Calculations on InPd₂ (Fd-3m, #227) with PBEsol yield an isotropic Poisson ratio (VRH) of 0.425, a longitudinal acoustic velocity (polycrystalline average) of 3.963 km s⁻¹, a transverse wave speed cT in a polycrystalline solid of 1.431 km s⁻¹ and a Debye temperature from elastic constants of 187.3 K. With PET-OMAD-S (machine-learned potential), we obtain for La2AuAl7 (P4mm) (remark: without LO-TO splitting) a highest phonon wavenumber at q = 0 (without LO–TO splitting) of 383 cm⁻¹.